According to LDA on r2SCAN+rVV10 geometries, a substrate-free HfO2 film with a thickness of 6 cation layers, cut parallel to the (001) plane of the polar Pca21 crystal (polar axis c, 1×2 cell, with 2 × (OH⁻ added on the positive face and H⁺ added on the negative face), doped with 1 La for Hf and 1 interstitial H per 52 Å² cell, dopants in the middle layers) (remark: not checked against measurements) has a ΔE_sol (host + hexagonal La2O3 + H2O → doped host + monoclinic HfO2) of -0.527 eV per La.

At the one-shot HSE06 on r2SCAN+rVV10 orbitals and geometries level, a t-Hf0.5Zr0.5O2 (101) slab in vacuum (P42/nmc, 6 cation layers) (indexed on a 3.6 × 3.6 × 5.2 Å cell, Hf and Zr in alternate planes, bare, doped with 1 La for Hf and 1 interstitial H per 45 Å² cell, dopants in the outermost cation layer) (remark: not checked against measurements) shows a ΔE_sol (host + hexagonal La2O3 + H2O → doped host + monoclinic HfO2) of -2.402 eV per La.